ZrGeF6 in Fm-3m
functional: DFT-r2SCAN
formation energy: -3.23 eV per atom

CaLaMgAg in P4mm
functional: DFT-r2SCAN
states at the Fermi level per eV per atom of its element (Ca 3d): 0.59
states at the Fermi level per eV per atom of its element (La 5d): 1.31
states at the Fermi level per eV per atom of its element (La 4f): 0.11
states at the Fermi level per eV per atom of its element (Ag 4d): 0.039

K2NpBr2Cl4 in C2/m
functional: r2SCAN+rVV10
site moments (Np): 2.87 μB

Ac3Ga2RhO9 in P-3m1
functional: DFT-r2SCAN
nearest neighbours (Ga–O): 1.96 Å
nearest neighbours (Rh–O): 2.03 Å
nearest neighbours (Ac–O): 2.78 Å

C24H22Na2O12P4 in P-1
functional: r2SCAN+rVV10
distance to the next valence band: 0.18 eV

Rb3Cm(PO4)2 in P-3m1
functional: DFT-r2SCAN
electron density of states mass: 23 m_e
effective density of conduction states at 300 K: 2.7e+21 per cm³
distance to the next conduction band of its spin: 0.21 eV
hole mass: 9.9 m_e
hole density of states mass: 6.9 m_e
effective density of valence states at 300 K: 4.5e+20 per cm³

Sc6CrRu5 in Cmmm
functional: DFT-r2SCAN
shear modulus: 57.5 GPa
Young's modulus: 151 GPa
Poisson ratio: 0.31
density: 6.86 g/cm³
hydrostatic bulk modulus: 135 GPa
universal anisotropy index: 0.33

Ag2CdSnS4 in Pmn21
functional: r2SCAN+rVV10
hole mass (along a): 0.34 m_e
hole mass (along c): 2.0 m_e
hole mass (along b): 2.8 m_e